Simulation summary

* Ag3BO3 in R-3c: r2SCAN vibrational free energy (50 K) 67 meV/atom, vibrational free energy (100 K) 62 meV/atom, vibrational free energy (200 K) 43 meV/atom, vibrational free energy (298 K) 16 meV/atom, vibrational free energy (600 K) -101 meV/atom, vibrational free energy (1000 K) -311 meV/atom
* Cu2MoTe4 in I-42m, holes: HSE06 + spin-orbit coupling Seebeck coefficient at 300 K (doping 1e+18 per cm³) 450 μV/K, Seebeck coefficient at 300 K (doping 1e+19 per cm³) 257 μV/K, Seebeck coefficient at 300 K (doping 1e+20 per cm³) 106 μV/K, Seebeck coefficient at 300 K (doping 1e+21 per cm³) 38 μV/K
* HgS in P6_3/m: HSE06 + spin-orbit coupling undoped Seebeck coefficient (600 K) -252 μV/K, undoped Seebeck coefficient (900 K) -195 μV/K
* β-CdUO4: r2SCAN highest phonon frequency 795 cm-1, highest longitudinal phonon frequency at gamma 795 cm-1, mean phonon frequency 298 cm-1, Debye temperature of the mean phonon frequency 572 K, widest phonon gap 0 cm-1, zero point energy 55.5 meV/atom
* Bi3ScS6 in P2_1/m, n-type carriers: r2SCAN + spin-orbit coupling (remark: The undoped crystal's own electrons and holes change the coefficient by 10 μV/K or more up to 10¹⁹ per cm³ at 900 K, and the second set's often at heavier doping and lower temperature too. Those values hang on the gap, and on giving electrons and holes the same relaxation time. r2SCAN usually makes a gap too narrow. HSE06 gives these bands a gap of 1.07 eV) Seebeck coefficient at 900 K (doping 1e+18 per cm³) -270 μV/K, Seebeck coefficient at 900 K (doping 1e+19 per cm³) -410 μV/K, Seebeck coefficient at 900 K (doping 1e+20 per cm³) -231 μV/K, Seebeck coefficient at 900 K (doping 1e+21 per cm³) -50 μV/K
* AgAuF6 in R-3, holes: r2SCAN + spin-orbit coupling (remark: The undoped crystal's own electrons and holes change the coefficient by 10 μV/K or more up to 10¹⁸ per cm³ at 600 K and up to 10¹⁹ at 900 K, and the second set's often at heavier doping and lower temperature too. Those values hang on the gap, and on giving electrons and holes the same relaxation time. r2SCAN usually makes a gap too narrow. HSE06 gives these bands a gap of 1.39 eV) highest power factor over relaxation time (300 K) 68 ×10¹⁰ W/(m K² s), highest power factor over relaxation time (600 K) 110 ×10¹⁰ W/(m K² s), highest power factor over relaxation time (900 K) 120 ×10¹⁰ W/(m K² s)
* BaYCuTe2S in Cmcm: r2SCAN + spin-orbit coupling (remark: The undoped crystal's own electrons and holes change the coefficient by 10 μV/K or more up to 10¹⁹ per cm³ at 900 K, and the second set's often at heavier doping and lower temperature too. Those values hang on the gap, and on giving electrons and holes the same relaxation time. r2SCAN usually makes a gap too narrow. HSE06 gives these bands a gap of 1.06 eV) undoped Seebeck coefficient with scattering by density of states (600 K) -290 μV/K, undoped Seebeck coefficient with scattering by density of states (900 K) -272 μV/K
* Cu4TiSe4 in I-42m: r2SCAN mean on site force constant (Cu) 68 N/m, mean on site force constant (Ti) 240 N/m, mean on site force constant (Se) 146 N/m
* NaCl3 in Pnma, n-type carriers: HSE06 + spin-orbit coupling Seebeck coefficient at 900 K (doping 1e+18 per cm³) -819 μV/K, Seebeck coefficient at 900 K (doping 1e+19 per cm³) -620 μV/K, Seebeck coefficient at 900 K (doping 1e+20 per cm³) -422 μV/K, Seebeck coefficient at 900 K (doping 1e+21 per cm³) -222 μV/K
* Cu2CdSnSe2S2 in C2: r2SCAN + spin-orbit coupling (remark: The undoped crystal's own electrons and holes change the coefficient by 10 μV/K or more up to 10¹⁹ per cm³ at 300 K, up to 10²⁰ at 600 K and up to 10²⁰ at 900 K, and the second set's often at heavier doping and lower temperature too. Those values, of which some even have their sign reversed, hang on the gap, and on giving electrons and holes the same relaxation time. r2SCAN usually makes a gap too narrow. HSE06 gives these bands a gap of 0.83 eV) undoped Seebeck coefficient with scattering by density of states (300 K) -137 μV/K, undoped Seebeck coefficient with scattering by density of states (600 K) -67 μV/K, undoped Seebeck coefficient with scattering by density of states (900 K) -48 μV/K
* Ga2SbP in I-42d: HSE06 + spin-orbit coupling undoped conductivity over relaxation time (900 K) 0.00085 ×10¹⁸ per Ω m s
* BiCuSCl2 in Cmcm, n-type carriers: r2SCAN + spin-orbit coupling (remark: The undoped crystal's own electrons and holes change the coefficient by 10 μV/K or more up to 10¹⁹ per cm³ at 600 K and up to 10²⁰ at 900 K, and the second set's often at heavier doping and lower temperature too. Those values hang on the gap, and on giving electrons and holes the same relaxation time. r2SCAN usually makes a gap too narrow. HSE06 gives these bands a gap of 1.26 eV) Seebeck coefficient at 600 K (doping 1e+18 per cm³) -241 μV/K, Seebeck coefficient at 600 K (doping 1e+19 per cm³) -372 μV/K, Seebeck coefficient at 600 K (doping 1e+20 per cm³) -232 μV/K, Seebeck coefficient at 600 K (doping 1e+21 per cm³) -70 μV/K
* Cu2ZnGeSe2S2 in Fmm2, 300 K: r2SCAN frequency below which heat is carried (50%) 35 cm-1, frequency below which heat is carried (90%) 79 cm-1
* ZnGa2TeSe3 in P1, holes: r2SCAN + spin-orbit coupling Seebeck coefficient at 600 K (doping 1e+18 per cm³) 568 μV/K, Seebeck coefficient at 600 K (doping 1e+19 per cm³) 373 μV/K, Seebeck coefficient at 600 K (doping 1e+20 per cm³) 201 μV/K, Seebeck coefficient at 600 K (doping 1e+21 per cm³) 92 μV/K
* Ba3WO6 in P-1, at 300 K: r2SCAN cubic forces at classical thermal displacements percent of harmonic 17, four phonon percent of heat carrying phonons scattering 13, tunnelling percent of conductivity 37
* AgAuTeSe3 in P21/m, holes: HSE06 + spin-orbit coupling Seebeck coefficient at 300 K (doping 1e+18 per cm³) 393 μV/K, Seebeck coefficient at 300 K (doping 1e+19 per cm³) 212 μV/K, Seebeck coefficient at 300 K (doping 1e+20 per cm³) 78 μV/K, Seebeck coefficient at 300 K (doping 1e+21 per cm³) 25 μV/K